1. RuAl (space group Pm-3m), in compression along [100], other stresses relaxed: r²SCAN (remark: the structure may change to another form before the highest stress; past the first instability in r2SCAN) stiffness of the softest long-wavelength acoustic mode at 19.5% compressive strain -162.9 GPa, stiffness of the softest long-wavelength acoustic mode at 30% compressive strain -108.0 GPa
2. cubic Ir (iridium) (space group Fm-3m), stretched along [111], otherwise unconstrained: r²SCAN (remark: past the first instability in r2SCAN) smallest Christoffel matrix eigenvalue ρv² over all directions at 10% tensile strain 84.3 GPa, smallest Christoffel matrix eigenvalue ρv² over all directions at 15% tensile strain 15.3 GPa
3. cubic Ta (tantalum) (space group Im-3m), (110)[1-10] shear loading, all other σij = 0: r²SCAN ρv² of the slowest elastic wave under 9.6% shear strain 24.6 GPa
4. Cu (space group Fm-3m), in tension along [111], other stresses relaxed: r²SCAN (remark: past the first instability in r2SCAN) smallest Christoffel matrix eigenvalue ρv² over all directions at 12.5% tensile strain -2.4 GPa, smallest Christoffel matrix eigenvalue ρv² over all directions at 15% tensile strain -7.4 GPa, smallest Christoffel matrix eigenvalue ρv² over all directions at 17.5% tensile strain -11.6 GPa